DFT results

Compound  Symmetry  Method  Result
Sr3Pt2Sn3  Cmcm  DFT (r2SCAN)  Fermi-level DOS including spin-orbit effects 0.61 per eV per atom
rhombohedral Li₆PaO₆  R3̄m  DFT (r2SCAN)  Fermi-level DOS including spin-orbit effects 0.29 per eV per atom
tetragonal Hf₁₁Ga₁₀  I4/mmm  DFT (r2SCAN)  Fermi-level DOS including spin-orbit effects 0.47 per eV per atom
tetragonal Sc₂FeAuC  P4/mmm  DFT (r2SCAN)  Fermi-level DOS including spin-orbit effects 0.33 per eV per atom
monoclinic BaPtAs₂  P2/m  r2SCAN+rVV10  Fermi-level DOS including spin-orbit effects 0.11 per eV per atom
tetragonal TiFe₂Pt₉  P4/mmm  DFT (r2SCAN)  Fermi-level DOS including spin-orbit effects 0.61 per eV per atom; cohesive energy with SOC 5.51 eV/atom
monoclinic Pd₂Ag₈Au  C2/m  DFT (r2SCAN)  Fermi-level DOS including spin-orbit effects 0.28 per eV per atom
hexagonal La₃MgBi₅  P6₃/mcm  r2SCAN+rVV10  Fermi-level DOS including spin-orbit effects 0.50 per eV per atom
tetragonal MgMnSn  P4/nmm  DFT (r2SCAN)  Fermi-level DOS including spin-orbit effects 0.34 per eV per atom
hexagonal Mn₄CoAuN₂  P6̄m2  DFT (r2SCAN)  Fermi-level DOS including spin-orbit effects 0.43 per eV per atom
tetragonal Y₅GeTe₄  I4/m  r2SCAN+rVV10  Fermi-level DOS including spin-orbit effects 0.46 per eV per atom
cubic AuZnIn  F4̄3m  DFT (r2SCAN)  Fermi-level DOS including spin-orbit effects 0.34 per eV per atom
monoclinic Ag₃Sb₄Te₈  C2/m  r2SCAN+rVV10  Fermi-level DOS including spin-orbit effects 0.46 per eV per atom
Ni2TiSn  Fm-3m  DFT (r2SCAN)  Fermi-level DOS including spin-orbit effects 0.58 per eV per atom
cubic La₄Ir₃  I4̄3d  DFT (r2SCAN)  Fermi-level DOS including spin-orbit effects 0.61 per eV per atom; cohesive energy with SOC 5.66 eV/atom
tetragonal LaNiPtSn₂  P4/nmm  DFT (r2SCAN)  Fermi-level DOS including spin-orbit effects 0.57 per eV per atom